Computed values

Q: What does r²SCAN give for an O atom (bonded to 1 In and 2 Ga; 2.96 Å from the defect) at interstitial H (charge -1; as a hydroxyl; nearest metals Ga at 2.5 Å, In at 2.7 Å, In at 2.8 Å, In at 3.2 Å and Ga at 3.2 Å) in amorphous In-Ga-Zn oxide (In:Ga:Zn = 1:4:1) (remark: not checked against measurements; a learned potential made the glass; metals trap two of the electrons, and in HSE06 such forms are almost never as stable as charge +1; without the cell's charged background, about 0.2 eV higher per unit of positive charge; with the core hole its sign may differ)?
A: The O 1s BE shift (initial state only) vs. mean O BE of the defect-free film is 0.23 eV and the initial-state O 1s core-level binding energy shift relative to the same atom in the defect-free structure is 0.04 eV.

Task: estimate the r²SCAN result for an O atom (bonded to 4 In; 3.92 Å from the defect) at interstitial H (charge -1; as a hydroxyl; nearest metals In at 2.6 Å, In at 2.7 Å, In at 2.7 Å, In at 2.9 Å and In at 3.5 Å) in a-In₂O₃ (remark: not checked against measurements; a learned potential made the glass; it may ionize in a larger cell; metals trap two of the electrons, and in HSE06 such forms are almost never as stable as charge +1; includes a lasting rearrangement of the glass; without the cell's charged background, about 0.2 eV higher per unit of positive charge; with the core hole its sign may differ).
Answer: O 1s BE shift (initial state only) vs. mean O BE of the defect-free film 0.05 eV and initial-state O 1s core-level binding energy shift relative to the same atom in the defect-free structure -0.03 eV

Task: estimate the r²SCAN result for an O atom (bonded to 3 Ga; 2.83 Å from the defect) at an O vacancy holding two H (charge 0; as two H on metals; the missing O was bonded to 3 Ga; nearest metals Ga at 1.9 Å, Ga at 2.3 Å, Ga at 2.7 Å, Ga at 3.0 Å and Ga at 3.3 Å) in amorphous In-Ga oxide (In:Ga = 1:2) (remark: not checked against measurements; a learned potential made the glass; includes a lasting rearrangement of the glass; with the core hole its sign may differ).
Answer: O 1s BE shift (initial state only) vs. mean O BE of the defect-free film 0.34 eV and initial-state O 1s core-level binding energy shift relative to the same atom in the defect-free structure 0.13 eV

Q: What does r²SCAN give for an O atom (bonded to 1 In and 2 Ga; 3.24 Å from the defect) at interstitial H (charge +1; as a hydroxyl; nearest metals Ga at 2.6 Å, In at 2.7 Å, In at 2.7 Å, Ga at 3.0 Å and Zn at 3.4 Å) in a-InGaZnO₄ (remark: not checked against measurements; a learned potential made the glass; includes a lasting rearrangement of the glass; without the cell's charged background, about 0.2 eV higher per unit of positive charge; with the core hole its sign may differ)?
A: The O 1s BE shift (initial state only) vs. mean O BE of the defect-free film is 0.44 eV and the initial-state O 1s core-level binding energy shift relative to the same atom in the defect-free structure is -0.12 eV.

Task: estimate the r²SCAN result for an O atom (bonded to 1 In, 1 Ga and 1 Zn; 3.84 Å from the defect) at an O vacancy holding two H (charge +2; as one H on metal and a hydroxyl; the missing O was bonded to 2 In and 2 Zn; nearest metals In at 2.1 Å, In at 2.2 Å, Zn at 2.6 Å, Zn at 3.1 Å and Zn at 3.2 Å) in non-crystalline In–Ga–Zn oxide with [In]:[Ga]:[Zn] = 2:1:3 (remark: not checked against measurements; a learned potential made the glass; without the cell's charged background, about 0.2 eV higher per unit of positive charge; with the core hole its sign may differ).
Answer: O 1s BE shift (initial state only) vs. mean O BE of the defect-free film 0.19 eV and initial-state O 1s core-level binding energy shift relative to the same atom in the defect-free structure 0.13 eV

Task: estimate the r²SCAN result for an O atom (bonded to 1 Ga and 2 Zn; 3.66 Å from the defect) at an O vacancy (charge 0; the missing O was bonded to 2 Ga and 1 Zn; nearest metals Zn at 1.5 Å, Ga at 1.9 Å, Ga at 2.4 Å, Zn at 3.2 Å and Zn at 3.4 Å) in amorphous gallium zinc oxide with an atomic Ga:Zn ratio of 1:2 (remark: not checked against measurements; a learned potential made the glass; with the core hole its sign may differ).
Answer: O 1s BE shift (initial state only) vs. mean O BE of the defect-free film 0.23 eV and initial-state O 1s core-level binding energy shift relative to the same atom in the defect-free structure 0.14 eV

Q: What does r²SCAN give for an O atom (bonded to 4 In; to 3 In without the defect; 2.77 Å from the defect) at an O vacancy holding one H (charge +1; as H on metal; the missing O was bonded to 3 In; nearest metals In at 2.0 Å, In at 2.0 Å, In at 2.2 Å, Zn at 3.3 Å and In at 3.6 Å) in amorphous In-Zn oxide (In:Zn = 5:1) (remark: not checked against measurements; a learned potential made the glass; without the cell's charged background, about 0.2 eV higher per unit of positive charge; with the core hole its sign may differ)?
A: The O 1s BE shift (initial state only) vs. mean O BE of the defect-free film is 0.45 eV and the initial-state O 1s core-level binding energy shift relative to the same atom in the defect-free structure is 0.31 eV.

Q: What does r²SCAN give for an O atom (bonded to 2 Ga and 1 Zn; 3.72 Å from the defect) at an O vacancy with one H 2.8 Å away (charge -1; as H on metal; the missing O was bonded to 2 Ga and 1 Zn; the metals nearest to the vacant site are Ga at 1.5 Å, Zn at 1.9 Å, Ga at 2.1 Å, Zn at 3.3 Å and Ga at 3.4 Å) in amorphous gallium zinc oxide with an atomic Ga:Zn ratio of 1:1 (remark: not checked against measurements; a learned potential made the glass; metals trap two of the electrons; without the cell's charged background, about 0.2 eV higher per unit of positive charge; with the core hole its sign may differ)?
A: The O 1s BE shift (initial state only) vs. mean O BE of the defect-free film is -0.63 eV and the initial-state O 1s core-level binding energy shift relative to the same atom in the defect-free structure is 0.12 eV.

Q: What does r²SCAN give for an O atom (bonded to 2 Ga and 1 Zn; 3.57 Å from the defect) at an O vacancy (charge 0; the missing O was bonded to 2 Ga and 1 Zn; nearest metals Ga at 1.0 Å, Ga at 2.0 Å, Zn at 2.4 Å, Zn at 3.1 Å and Zn at 3.6 Å) in non-crystalline In–Ga–Zn oxide with [In]:[Ga]:[Zn] = 1:3:6 (remark: not checked against measurements; a learned potential made the glass; with the core hole its sign may differ)?
A: The O 1s BE shift (initial state only) vs. mean O BE of the defect-free film is -0.08 eV and the initial-state O 1s core-level binding energy shift relative to the same atom in the defect-free structure is 0.06 eV.

Q: What does r²SCAN give for an O atom (bonded to 2 In and 1 Zn; 3.37 Å from the defect) at an O vacancy holding one H (charge -1; as H on metal; the missing O was bonded to 2 In and 1 Ga; nearest metals In at 2.0 Å, In at 2.1 Å, Ga at 2.1 Å, Zn at 2.7 Å and Zn at 3.2 Å) in non-crystalline In–Ga–Zn oxide with [In]:[Ga]:[Zn] = 2:1:1 (remark: not checked against measurements; a learned potential made the glass; it may ionize in a larger cell; metals trap two of the electrons, and in HSE06 such forms are almost never as stable as charge +1; without the cell's charged background, about 0.2 eV higher per unit of positive charge; with the core hole its sign may differ)?
A: The O 1s BE shift (initial state only) vs. mean O BE of the defect-free film is -0.73 eV and the initial-state O 1s core-level binding energy shift relative to the same atom in the defect-free structure is -0.13 eV.

Q: What does r²SCAN give for an O atom (bonded to 2 In and 2 Zn; 3.74 Å from the defect) at an O vacancy with one H 3.8 Å away (charge -1; as H on metal; the missing O was bonded to 1 Ga and 2 Zn; the metals nearest to the vacant site are In at 1.6 Å, In at 1.8 Å, Zn at 1.9 Å, Zn at 3.5 Å and In at 3.6 Å) in non-crystalline In–Ga–Zn oxide with [In]:[Ga]:[Zn] = 5:1:3 (remark: not checked against measurements; a learned potential made the glass; it may ionize in a larger cell; metals trap two of the electrons, and in HSE06 such forms are almost never as stable as charge +1; without the cell's charged background, about 0.2 eV higher per unit of positive charge; with the core hole its sign may differ)?
A: The O 1s BE shift (initial state only) vs. mean O BE of the defect-free film is -0.06 eV and the initial-state O 1s core-level binding energy shift relative to the same atom in the defect-free structure is -0.32 eV.

Task: estimate the r²SCAN result for an O atom (bonded to 1 In and 2 Ga; 3.70 Å from the defect) at interstitial H (charge +1; as a hydroxyl; nearest metals Ga at 2.4 Å, Ga at 2.6 Å, In at 2.7 Å, Ga at 2.8 Å and Ga at 3.0 Å) in non-crystalline In–Ga–Zn oxide with [In]:[Ga]:[Zn] = 2:3:1 (remark: not checked against measurements; a learned potential made the glass; without the cell's charged background, about 0.2 eV higher per unit of positive charge; with the core hole its sign may differ).
Answer: O 1s BE shift (initial state only) vs. mean O BE of the defect-free film -0.36 eV and initial-state O 1s core-level binding energy shift relative to the same atom in the defect-free structure 0.02 eV

Q: What does r²SCAN give for an O atom (bonded to 2 Ga and 1 Zn; 2.88 Å from the defect) at an O vacancy holding one H (charge +1; as H on metal; the missing O was bonded to 2 Ga and 1 Zn; nearest metals Ga at 1.7 Å, Zn at 2.0 Å, Ga at 2.5 Å, Zn at 2.9 Å and Ga at 3.1 Å) in amorphous gallium zinc oxide with an atomic Ga:Zn ratio of 2:1 (remark: not checked against measurements; a learned potential made the glass; includes a lasting rearrangement of the glass; without the cell's charged background, about 0.2 eV higher per unit of positive charge; with the core hole its sign may differ)?
A: The O 1s BE shift (initial state only) vs. mean O BE of the defect-free film is -0.03 eV and the initial-state O 1s core-level binding energy shift relative to the same atom in the defect-free structure is -0.06 eV.

Q: What does r²SCAN give for an O atom (bonded to 4 Zn; 2.75 Å from the defect) at an O vacancy holding one H (charge -1; as H on metal; the missing O was bonded to 1 In and 3 Zn; nearest metals Zn at 1.3 Å, In at 2.0 Å, Zn at 2.1 Å, Zn at 2.3 Å and Zn at 3.1 Å) in amorphous indium zinc oxide with an atomic In:Zn ratio of 1:3 (remark: not checked against measurements; a learned potential made the glass; it may ionize in a larger cell; metals trap two of the electrons, and in HSE06 such forms are almost never as stable as charge +1; without the cell's charged background, about 0.2 eV higher per unit of positive charge; with the core hole its sign may differ)?
A: The O 1s BE shift (initial state only) vs. mean O BE of the defect-free film is -0.21 eV and the initial-state O 1s core-level binding energy shift relative to the same atom in the defect-free structure is 0.07 eV.

Task: estimate the r²SCAN result for an O atom (bonded to 4 Zn; 3.04 Å from the defect) at interstitial H (charge -1; as H on metal; nearest metals Zn at 1.6 Å, Zn at 1.7 Å, Zn at 2.4 Å, Zn at 2.4 Å and Zn at 3.0 Å) in amorphous gallium zinc oxide with an atomic Ga:Zn ratio of 1:5 (remark: not checked against measurements; a learned potential made the glass; usually not the lowest form at this charge; without the cell's charged background, about 0.2 eV higher per unit of positive charge; with the core hole its sign may differ).
Answer: O 1s BE shift (initial state only) vs. mean O BE of the defect-free film 0.13 eV and initial-state O 1s core-level binding energy shift relative to the same atom in the defect-free structure -0.05 eV